Computed values

gas-phase reaction AlMe2(O2CH) → AlHMe2 + CO2 | r2SCAN-D4//PBE0-D3(BJ) (remark: not checked against measurements; the saddle lies below the separated products) | ΔH‡_298K for a single step 172.1 kJ/mol
*MoO(OH)Cl2 → *MoO2Cl2 + *H on Mo3Si(110) (Si-terminated) | rev-vdW-DF2 (remark: this method missed its lab check) | E_a from the adsorbed reactant 1.16 eV
NH2/H-terminated AlN(10-10) (one NH2 on each surface Al, one H on each surface N), band of the bend of NH bonded to Al and Si (mixed with the Al-N stretch of NH bonded to Al and Si; symmetric Si-C stretch of CH3 bonded to Si; the lower in wavenumber of 2 such; one mode per cell) at the reacting site after the step N-H* + SiMe3(NMe2) → N-SiMe3* + HNMe2, cell area 0.9 nm² | rev-vdW-DF2 (remark: the product may have lower forms; less sure, as it couples to atoms that were held) | harmonic wavenumber 537 cm⁻¹
oxidative addition reaction Ni(CO)3 + SiH4 → NiH(SiH3)(CO)3 in the gas phase | ωB97X-D3(BJ) | Hirshfeld charge of Ni in the first reactant -0.04 e | d(Si–H) of the reacting bond in the second reactant 1.48 angstrom | Mayer bond index for the Si-H bond that reacts in the second reactant 0.96 | q(Si) (Hirshfeld, second reactant) 0.29 e
Mo(C6H6)2 adsorbed on amorphous SiO2 with 2.1 OSiMe3 and 2.1 OH per nm², adsorbed as the whole molecule, 0.69 per square nanometre | r2SCAN+rVV10 (remark: not checked against measurements; one small patch, and a learned potential made the glass; the surface is metastable, as it has a lower form) | adsorption energy, defined as E(adsorbate/surface) − E(surface) − E(free adsorbate) -0.89 eV
silicon–antimony neutral-atom pair in isolation, energy: CM frame, scattering: classical, potential: repulsive part, state: lowest found | scalar-relativistic PBE0 (remark: not checked against measurements) | MTCS at 100 eV 4.01 Å² | MTCS at 300 eV 2.40 Å² | MTCS at 1000 eV 1.24 Å²
bixbyite In2O3 (space group Ia-3), Mn on In's site, in its lowest form at each charge | r2SCAN meta-GGA (remark: its two charges lie on unlike sites or axes; one charge would lose its carrier to a band; not checked against measurements) | charge-state transition level (0/+1) referenced to the VBM 1.74 eV | rate of change with pressure of E_T − E_V for the (+1/0) level 28 meV/GPa | pressure coefficient of the (+1/0) transition level relative to the conduction band, as depth below the CBM 6 meV/GPa
wurtzite BeO with Mg on 16.7% of the cation sites, stress-free, one quasi-random Be40Mg8O48 cell, single domain | DFT-LDA (remark: not checked against measurements) | piezoelectric stress coefficient e33 1.15 C/m² | piezoelectric stress coefficient e31 -0.49 C/m² | piezoelectric stress coefficient e15 -0.22 C/m² | effective thin-film piezoelectric coefficient e31,f -0.87 C/m²
interstitial B at the coincidence interface of Al-terminated θ-CuAl2(001) with O-terminated α-quartz SiO2(0001), 1.08 nm² of interface per solute atom, surface cell ratio 3:5, relative rotation 15°, residual SiO2 strain 3.5% / -0.4% | r2SCAN meta-GGA (remark: not checked against measurements; an idealized interface, with no sites tried inside the SiO2; the partner has distorted) | segregation energy for the energetically preferred site, interstitial solute in bulk CuAl2 as reference (negative = stable segregation) -0.84 eV
rutile stannic oxide (space group #136), Ga_Sn, charge +1, spin 1, about C2v symmetry, nucleus: Ga with 6 O at 1.90 to 2.21 Å, part of the defect, 2.21 Å from the atom with the most spin | PBEsol on HSE06 geometries (remark: not a gapped ground state in this method; the isotropic part lacks core polarization) | isotropic hf interaction constant a of ⁶⁹Ga -31.8 MHz | dipolar hyperfine coupling T(⁶⁹Ga) (A∥ = A_iso + 2T) 0.34 MHz
the aqueous equilibrium [Zn(H2O)6]²⁺ + C2H8N2 ⇌ [Zn(C2H8N2)(H2O)4]²⁺ + 2 H2O, ligand, in any protonation state: ethylenediamine | ωB97M-V/SMD//B3LYP-D4 with no outer waters (remark: this method missed its lab check; the method's mean absolute error on like measurements is 8.1 log units) | log10 of the stability constant at 25 °C 11.3 | standard Gibbs free energy change for the reaction at 25 °C -64.6 kJ/mol
yttrium-doped ZrO2 in the polar Pca2_1 phase, Y on 12.5% of cation sites with compensating V_O on 3.12% of O sites, (001) film, in-plane biaxial strain +2%, a single quasi-random Zr28Y4O62 configuration | r2SCAN+rVV10 (remark: not checked against measurements; a more distorted form of the stress-free polar phase is lower) | unit-cell edge length a 5.388 angstrom | unit-cell parameter b 5.203 angstrom | c-axis lattice constant 5.089 angstrom
amorphous InGaZnO4 surface at a coverage of 6.9 OH per nm², C atom (bonded to H, 2 C and Mg; C-C 1.42 Å, C-Mg 2.34 Å; one of 5 alike) of intact adsorbed MgCp2, θ = 0.86 nm⁻² | PBEsol ΔSCF on r2SCAN+rVV10 geometries (remark: its lab check passed, but had no case like this; one small patch, and a learned potential made the glass; the surface is metastable, as it has a lower form; partly dissociated, with a bond stretched by over 18%; a bond of the surface opens) | C 1s BE (vs. E_vac of the adsorbate-free surface, one-point calibration to experiment) 288.61 eV
SiF4 on the mixed cobalt/silicon-terminated CoSi2 (110) surface | optB88-vdW//rev-vdW-DF2 (remark: the same calculation in rev-vdW-DF2 missed its lab check) | energy of adsorption (negative = exothermic) -0.29 eV | formation energy referenced to gas-phase HF, SiH4 and H2 -5.65 eV
an extra O atom in amorphous TiSi, in one cell, at the most stable site, with nearby atoms Ti 1.92, Ti 1.97, Ti 2.04, Ti 2.05 Å away, without zero-point energy | r2SCAN meta-GGA (remark: not checked against measurements; a most stable site has a host atom moved to another place, and a lower one may have been missed; a learned potential made the glass) | solution energy E_s per dissolved atom at the energetically preferred site, from O2 gas (spin S = 1) -4.09 eV
otherwise adsorbate-free Si(001)(2×1), band of the twist of SiH2 bonded to Ge and Si (one mode per cell) at the reacting site before the step SiH2* → SiH* + H* (bridging neighbouring atoms of two dimers in one row (Si and Ge)), cell area 2.4 nm² | r2SCAN+rVV10 | harmonic wavenumber 586 cm⁻¹ | ν̃_harm with H replaced by ²H 428 cm⁻¹
formation of NH2* and adsorbed atomic carbon from CNH2* on silicon-terminated IrSi(011) in the b < a < c cell setting | harmonic transition-state theory on RPBE//rev-vdW-DF2 | log10(k_f/s⁻¹) at 200 °C -1.0 | log10(k_f/s⁻¹) at 300 °C 1.4 | log10(k_f/s⁻¹) at 400 °C 3.1 | log10 of the reverse rate constant in s⁻¹ at 300 °C, per site at unit coverages 4.9
amorphous Al2O3 surface at a coverage of 7.2 OH per nm², Ti atom (bonded to 4 Br, and to 2 O of the surface) of intact adsorbed TiBr4, θ = 0.90 nm⁻² | PBEsol ΔSCF on r2SCAN+rVV10 geometries (remark: not checked against measurements; one small patch, and a learned potential made the glass; the surface is metastable, as it has a lower form; partly dissociated, with a bond stretched by over 18%; a bond of the surface opens; less sure, as electrons probably drifted into a level that the hole pulls down; less sure for a transition metal in a compound) | ΔE_B(Ti 2p3/2) relative to Ti bound to 4 Br in TiBr4(g) -1.57 eV
aqueous-phase [GeCl2(OH)2(H2O)], trigonal bipyramidal, S = 0 | B3LYP-D4/C-PCM with no outer waters | highest harmonic vibrational frequency 3789 cm⁻¹
a Si dangling bond (backed by three O) near the interface of SiO2 on the polar faces of 4H-SiC, 4.6 Å into the amorphous SiO2 from interface 1, the Si face, (0001), of 4H-SiC against SiO2, total charge 0, reaction: Si-H + NH3 → Si-NH2 + H2 | r2SCAN meta-GGA (remark: one path at one site in one model; an end point may not be fully relaxed; the path dips below its start; only H's modes are counted; not checked against measurements) | zero-point energy correction to the forward activation energy, with hydrogen -0.181 eV | ZPE correction to the forward barrier (D) -0.128 eV | ZPVE correction to the reverse reaction barrier with H 0.065 eV | ΔE_ZPE,rev (D) 0.046 eV | zero-point energy correction to the reaction energy, with hydrogen -0.246 eV | ZPE correction to the reaction energy (D) -0.174 eV
reaction CClBr2I(g) → CClBr2(g) + I(g) | CCSD(T)//ωB97X-D3(BJ) (remark: not checked against measurements) | BDE(0 K) 1.64 eV
(Zn, Si)-codoped w-AlN with Zn on 8.33% and Si on 8.33% of cation sites, (0001) film, in-plane biaxial strain +2%, a single quasi-random Al40Zn4Si4N48 configuration | r2SCAN+rVV10 (remark: not checked against measurements) | static dielectric tensor component ε_11 = ε_22 at constant strain (3 ∥ c) 8.55 | κ_33 (static, fixed strain) 9.94
Al at the Σ3 (112)[1-10] symmetric tilt grain boundary in fcc Ir, one solute atom per 0.72 nm² | RPBE (remark: the same calculation in r2SCAN missed its lab check) | segregation energy at the most stable site, relative to a substitutional site in bulk Ir (negative = favorable segregation) -0.08 eV
gas-phase dissociative ionization e⁻ + SiHMeCl2 → SiHCl2⁺ + CH3 + 2 e⁻ | r2SCAN-D4//ωB97X-D3(BJ) (remark: not checked against measurements) | thermochemical onset at 0 K 11.56 eV